Simulation summary

Al5PAs3Sb [Imm2] by PBEsol -> G$_{VRH}$ 37.77 GPa, polycrystalline Young's modulus (Hill) 96.11 GPa, Poisson's ratio ν$_H$ in the Hill approximation 0.272, empirical-model Hv 5.704 GPa, longitudinal sound speed in the polycrystalline material 5.773 km/s
NbGa [Cmcm] by MACE-MPA-0 (machine-learned potential) -> G$_{VRH}$ 52.42 GPa, polycrystalline Young's modulus (Hill) 142.8 GPa, Poisson's ratio ν$_H$ in the Hill approximation 0.362, longitudinal sound speed in the polycrystalline material 5.425 km/s, polycrystalline transverse sound velocity 2.519 km/s, Debye temperature from elastic constants 332.8 K
LiO$_4$RbTe [I$\bar{4}$, No. 82] by PBEsol -> G$_{VRH}$ 13.47 GPa, polycrystalline Young's modulus (Hill) 34.07 GPa, elastic constant C$_{11}$ 51.35 GPa, elastic constant C$_{12}$ 16.67 GPa, elastic constant C$_{13}$ 13.17 GPa
Ta$_6$Zn$_2$AlIn$_3$ intermetallic [I4mm, No. 107] by PET-OMAD-S (machine-learned potential) -> G$_{VRH}$ 49.67 GPa, polycrystalline Young's modulus (Hill) 135.1 GPa, elastic constant C$_{11}$ 185.1 GPa, elastic constant C$_{12}$ 170.3 GPa, elastic constant C$_{13}$ 130.1 GPa, elastic constant C$_{33}$ 209.8 GPa